First-principles data

At the r²SCAN level, NbCo5 (F-43m) (at p = 6 GPa) shows a mean atomic volume of 11.7 Å3/atom.
At the PBEsol level, Co3Rh (Pm-3m) (at the lattice parameters of Ir3Rh) shows a magnetic moment of 1.67 Bohr magnetons per atom.
At the r²SCAN level, Co2NiAl (P4/mmm) (-2% uniaxial strain along [110]) shows a mean atomic volume of 11.1 Å3/atom.
According to PBEsol, PtCoZnGa (F-43m) (remark: not the ground state) has a magnetic moment of 0.11 Bohr magnetons per atom.
According to PBEsol, ordered Ba0.5Sr0.5Nb2O6 (P2/m) has a bulk modulus B of 124 GPa.
At the r²SCANh level, ordered In2Se2.5S0.5 (Cm) (uniaxial strain ∥ [010]: +2.4%) shows a calculated direct gap Eg,dir of 1.338 eV.
At the SevenNet-0 (machine-learned potential) level, Zr2MgAl (Pmmm) (remark: doubtful: it relaxed to a cell whose proportions differ from the given one's by over 8%; without LO-TO splitting) shows a top zone-centre optical mode of 235 cm^-1.
At the PET-OMat-S (machine-learned potential) level, YCo2Si2 (I4/mmm) (at the lattice parameters of CaCo2Si2) shows a lowest q = 0 optical phonon frequency ν_opt (minus sign if imaginary) of 163.6 cm^-1.
According to SevenNet-l3i5+D3(BJ) (machine-learned potential), SrCaSF2 (I4mm) (1:1 superlattice) has a mean atomic volume of 17.9 Å3/atom.
According to PBEsol, CuTl2PS2 (I-4m2) has a bulk modulus B of 62 GPa.
At the HSE06 level, Pd2Au2Zn (I4/mmm) shows a formation energy per atom of -0.40 eV per atom.
According to r²SCAN, BaIrBr6 (R-3m) has a density of states N(E) averaged over approximately EF ± 0.2 eV of 0.811 states/eV per atom.
According to SevenNet-0 (machine-learned potential), Ca2AlN4 (I4/mmm) has a mean atomic volume of 12.9 Å3/atom.
At the HSE06 level, Sr2SbSnBi (P2_1/m) (remark: doubtful: the gap is so narrow that the bands may be crossed or inverted) shows a calculated direct gap Eg,dir of 0.371 eV.
According to r²SCAN, Ca2AuP (Fm-3m) has a calculated electronic band gap of 0.58 eV.
According to PET-MAD-S 1.6 (machine-learned potential), RuLiZn2 (Fm-3m) has a formation energy per atom of -0.14 eV per atom.